Simulation summary

| Compound | Symmetry | System | Functional | Remark | Result |
|---|---|---|---|---|---|
| CoIrLaSi2 | No. 119 | manganese at the cobalt position, substituted fraction x = 1/5 | HSE06 | - | electronic DOS in a window of about ±0.4 eV centered on the Fermi energy 0.322 states/eV per atom |
| Y5RhAu4 | P4/mmm | (101) surface, 10.3 Å film | HSE06 | doubtful: it includes the strain energy of another functional's geometry | surface formation energy 1.27 J/m² |
| Hf5Te4Se4 | No. 12 | - | vdW-DF2 | doubtful: it includes the strain energy of another functional's geometry | ΔE_f -0.89 eV per atom |
| Cu2SiSSe2 | No. 36 | - | PBEsol | - | bulk elastic modulus 80 GPa |
| InAgSeTe | No. 9 | (010) facet, film thickness 13.3 Å | WC | - | calculated band-gap energy 0.84 eV |
| MoV2Ge6 | No. 21 | (001) facet, film thickness 13.2 Å | r2SCAN | - | net magnetic moment μ 0.29 Bohr magnetons per atom |
| Al5Ag | No. 164 | nickel at the aluminum position (site 1 of 3), substituted fraction x = 1/20 | MACE-MPA-0 (machine-learned potential) | - | substitutional energy -0.61 eV |
| kesterite Cu2ZnSnSe4 | I-4 | Ir substituting for Sn, 12.5% Ir | SOGGA11 | doubtful | net spin magnetic moment per cell 0.238 μB; maximum atom-resolved spin moment 0.074 μB |